Calculated properties

crystal & case & method & remark & result \\
\hline
an O vacancy with 2 N in place of 2 O beside it near the interface of amorphous Al2O3 on amorphous InGa3Zn2O8 & 0.3 Å into the amorphous InGa3Zn2O8 from interface 1 & DFT-r2SCAN & one site in one model; a metastable level in HSE06; involves a charge at which two N have bonded as N2 or its anion; the defect moves or rebonds away from this site; includes a wider rearrangement of the stack; an unsure charge correction; the same calculation in HSE06 missed its lab check & transition level above valence band of amorphous InGa3Zn2O8 (+6/+5) 1.10 eV \\
O vacancy with added N near the amorphous HfO₂/amorphous InGa₃Zn₂O₈ interface & 1.0 Å into the amorphous HfO2 from interface 1 & DFT-HSE06 & one site in one model; a metastable level; the defect moves or rebonds away from this site; includes a wider rearrangement of the stack; this method missed its lab check & transition level above valence band of amorphous InGa3Zn2O8 (+4/+3) 2.76 eV; transition level above valence band of amorphous InGa3Zn2O8 (+3/+2) 2.78 eV; transition level above valence band of amorphous InGa3Zn2O8 (+2/+1) 2.41 eV \\